DFT results

Calculations on the (010) surface plane of MgCdSSe [Pm] (14.6 Å thin film) with hybrid DFT (HSE06) yield an electron affinity of 3.71 eV.
Calculations on the (001) surface plane of Ba2Si [Pnma] (14.9 Å thin film) with DFT-PBEsol yield an electron affinity of 1.98 eV.
Calculations on the (010) surface plane of La4AuBr5 [C2/m] (4.1 Å thin film) with HSEsol yield an electron affinity of 2.71 eV.
With HSE12s, we obtain for the (010) surface of Ti2Te3 [C2/m] (5.6 Å film) (remark: doubtful) an electron affinity of 4.25 eV.
Calculations on a two-dimensional (2D) nanosheet of BiSF [P3m1] (number of layers: 1) with rev-vdW-DF2 (remark: doubtful) yield an electron affinity of 5.20 eV.
With hybrid DFT (HSE06), we obtain for the (11-20) surface plane of Mg3N2 [R-3c] (8.1 Å thin film) an electron affinity of 2.02 eV.
Calculations on the (100) surface plane of Ti3Pt2NiGe3 [Imm2] (8.2 Å thin film) with hybrid DFT (HSE06) yield an electron affinity of 4.02 eV.
With HSE12s, we obtain for the (110) surface plane of HfSnS3Se [Imm2] (10.4 Å thin film) an electron affinity of 4.95 eV.
Calculations on a (11-20) film of YTlGeBr6 (about 14 Å thick (on the ordered crystal's own axes), with Cl for the outermost Br) with DFT (LDA) yield an electron affinity of 3.38 eV.
Calculations on the (11-20) surface plane of KIrS2 [P-3m1] (11.0 Å thin film) with MS-PBEl yield an electron affinity of 2.60 eV.
Calculations on a sheet of WMoS3Se [Pmc21] (1 layer) with HISS+SOC (remark: doubtful) yield an electron affinity of 4.15 eV.
With TASK, we obtain for the (11-20) surface plane of Sr2AsCl [R-3m] (11.1 Å thin film) an electron affinity of 0.79 eV.
Calculations on the (11-20) surface plane of Cd4ZnSeTe4 [R3m] (8.9 Å thin film) with DFT-PBEsol yield an electron affinity of 3.95 eV.
Calculations on the (110) surface plane of Cd2ZnSe3 [Cmc2_1] (4.1 Å thin film) with hybrid DFT (HSE06) yield an electron affinity of 3.31 eV.
Calculations on a two-dimensional (2D) nanosheet of WMoS3Te [Pm] (number of layers: 2) with r²SCAN+rVV10 yield an electron affinity of 4.65 eV.
Calculations on the (001) surface plane of Na2Cu2ZrS4 [C2/m] (6.5 Å thin film) with HSE12s yield an electron affinity of 2.29 eV.
With BEEF-vdW, we obtain for the (11-20) surface plane of Ca2Cu2PAs [P-6m2] (4.1 Å thin film) an electron affinity of 3.40 eV.
With rev-vdW-DF2, we obtain for the (010) surface plane of Sr3As2 [Immm] (11.9 Å thin film) an electron affinity of 2.97 eV.
Calculations on the (110) surface plane of SrSn2Se3 [Pmc2_1] (11.3 Å thin film) with DFT-PBEsol yield an electron affinity of 3.46 eV.
With DFT (r2SCAN), we obtain for the (001) surface plane of scheelite-type ScVO4 (5.3 Å thin film) an electron affinity of 4.84 eV.
With hybrid DFT (HSE06), we obtain for the (010) surface plane of PbCuF4 [C2/m] (11.5 Å thin film) an electron affinity of 5.51 eV.
Calculations on a sheet of Sn3Ge2S2Se8 [Cm] (1 layer) with TASK (remark: doubtful) yield an electron affinity of 5.20 eV.
With hybrid DFT (HSE06), we obtain for the (001) surface of CsAgCl2 [Cmcm] (8.3 Å film) an electron affinity of 2.27 eV.
With DFT (LDA), we obtain for a (11-20) slab of MgHgI2 (around 8 Å in thickness, indices relative to the ordered structure's axes, outermost I exchanged for Cl) an electron affinity of 3.43 eV.
Calculations on a sheet of BaRh2F12 [P-1] (1 layer) with DFT (r2SCAN) yield an electron affinity of 8.55 eV.
With DFT-PBEsol, we obtain for the (11-20) surface plane of SrCuP [P-6m2] (10.1 Å thin film) an electron affinity of 3.11 eV.
With TASK, we obtain for a two-dimensional (2D) nanosheet of Sb2SSe2 [R-3m] (number of layers: 1) an electron affinity of 4.23 eV.
With hybrid DFT (HSE06), we obtain for the (100) surface plane of Pb2HfRuO6 [I4/m] (11.3 Å thin film) (remark: doubtful: the cell may not be fully relaxed) an electron affinity of 4.15 eV.
With hybrid DFT (HSE06), we obtain for the (11-20) surface plane of In5NP2Sb2 [R3m] (6.3 Å thin film) (remark: doubtful: the cells may differ in a second way, such as a distortion that only some of them made, so their differences needn't come from the stated change) an electron affinity of 4.19 eV.
With DFT-PBEsol, we obtain for the (001) surface of CsO3 [P21/c] (7.7 Å film) (remark: doubtful: the cells may differ in a second way, such as a distortion that only some of them made, so their differences needn't come from the stated change) an electron affinity of 3.30 eV.
With DFT-PBEsol, we obtain for the (010) surface plane of SnZnO2 [Pm] (8.5 Å thin film) an electron affinity of 3.32 eV.
Calculations on the (001) surface plane of RhBiSe [P2_13] (12.6 Å thin film) with MS1 yield an electron affinity of 4.40 eV.